{"compound": "AuCsS", "space_group": "No. 63", "system": "point defect Sb_S, sublattice concentration 1/8", "method": "r2SCAN+D3(BJ)-ATM", "total spin magnetic moment of the cell [Bohr magnetons]": 1, "maximum atom-resolved spin moment [Bohr magnetons]": 0.294}
{"compound": "FeMg₂Rh₄Zr", "space_group": "No. 123", "system": "point defect In_Mg (site 2 of 2), sublattice concentration 1/8", "method": "DFT-r2SCAN", "lattice parameter a [Å]": 4.387, "unit-cell parameter c [Å]": 6.262, "mean distance between the dopant and its 8 nearest neighbours [Å]": 2.764, "relative change in volume per atom [%]": 0.651}
{"compound": "ClI₂Rh", "system": "nanosheet", "method": "N12", "E_vac − E_VBM [eV]": 5.5}
{"compound": "(100) arsenopyrite-type AsFeTe surface", "system": "11.2 Å thin film", "method": "DFT-HSE06", "E_vac − E_VBM [eV]": 5.7}
{"compound": "AgCa₆RhSr₂", "space_group": "No. 225", "system": "point defect La_Sr, sublattice concentration 1/8", "method": "SG4", "D(E) averaged from about 0.4 eV below to about 0.4 eV above EF [states/eV per atom]": 0.851}
{"compound": "CoNi₄Pd₃", "space_group": "No. 12", "method": "HSE03", "remark": "doubtful: the run may have ended in a false, metastable or unconverged electronic or spin state", "D(E) averaged from about 0.4 eV below to about 0.4 eV above EF [states/eV per atom]": 0.403, "spin polarization near the Fermi level [%]": -43.51}
{"compound": "GaAlN2", "system": "(010) film, about 8 Å thick", "method": "DFT (LDA)", "electron affinity (EA) [eV]": 3.5}
{"compound": "(010) NiO₄W surface", "space_group": "No. 14", "system": "7.0 Å thin film", "method": "BEEF-vdW", "E_vac − E_VBM [eV]": 7.2}